First-principles data

W-doped rutile GeO₂ (P42/mnm) with 4.17% of the Ge sites substituted (1.5×10²¹ cm⁻³) (neutral dopant superlattice, lattice fixed at the undoped r2SCAN value, D2h site, without SOC) was studied in r²SCAN (remark: not checked against measurements; another form is close in energy, and other methods may prefer it; dopant states pin the Fermi level, so the carrier count is an estimate), where its CBM weight on W equals 0.7 % and its CB edge exchange splitting (minority spin minus majority spin) equals 0.020 eV.